Computed values

r2SCAN meta-GGA predicts that Sr2RuGa3 (P63/mmc) has an absorption of a small sphere in water (400 to 700 nm) of 18 μm²/μm³ and an absorption of a small sphere in water (700 to 1350 nm) of 5.8 μm²/μm³. r2SCAN meta-GGA predicts that NaPd3H2 (Cmmm) has an absorption of a small sphere in water (400 to 700 nm) of 24 μm²/μm³ and an absorption of a small sphere in water (700 to 1350 nm) of 7.6 μm²/μm³. r2SCAN meta-GGA predicts that V2WCr (F-43m) has an absorption of a small sphere in water (400 to 700 nm) of 10 μm²/μm³ and an absorption of a small sphere in water (700 to 1350 nm) of 4.6 μm²/μm³. r2SCAN meta-GGA predicts that Ag2Sn (C2/m) has an absorption of a small sphere in water (400 to 700 nm) of 14 μm²/μm³ and an absorption of a small sphere in water (700 to 1350 nm) of 2.4 μm²/μm³.